Simulation summary

Mo/o-Hf0.5Zr0.5O2/Mo stack in short circuit ((001)-oriented Pca2_1 film, (110)-oriented metal), 8 cation planes thick, ordered alloy, bcc Mo strained to fit the film, abrupt single-domain model, polarization counted from cubic fluorite, with Nb in place of the metal of the electrode's first plane at its top interface, polarized toward the top interface by HSE06 band edges on the r2SCAN+rVV10 line-up (remark: this method missed its lab check) => n-type Schottky barrier with polarisation pointing away from the interface 1.98 eV, electron barrier height for polarization directed toward the interface 1.60 eV, hole injection barrier at the electrode from which the polarization points away 3.80 eV, p-type SBH (polarization into the interface) 4.17 eV